DFT results

formula  space group  method  vibrational free energy (50 K) [meV/atom]  vibrational free energy (100 K) [meV/atom]  vibrational free energy (200 K) [meV/atom]  vibrational free energy (298 K) [meV/atom]  vibrational free energy (600 K) [meV/atom]  vibrational free energy (1000 K) [meV/atom]
LaCrGe₃  P6₃/mmc, hexagonal  DFT (r2SCAN)  28  24  4  -27  -166  -410